B3C5K [Amm2] | SevenNet-l3i5 (machine-learned potential) | GH: 33.69 GPa | Young's modulus E in the Hill approximation: 89.42 GPa
B2 MnNi | GGA-PBEsol | net spin moment: 2.15 μB per atom
GaInN2 [Pmn21], -2% biaxial strain in the (001) plane | GGA-PBE | a: 3.319 Å | b: 5.826 Å | unit-cell parameter c: 5.548 Å | density ρ: 6.580 g cm⁻³ | mean nearest-neighbor separation: 1.994 Å | shortest bond length from Ga to its first coordination sphere: 1.926 Å
millerite (NiS) [R3m], -1% biaxial strain in the (0001) plane | GGA-PBEsol | electronic density of states near the Fermi level (within about 0.2 eV): 0.454 states/eV per atom | strain energy: 2.347 meV per atom | average in-plane normal stress (+ tensile, − compressive): -2.704 GPa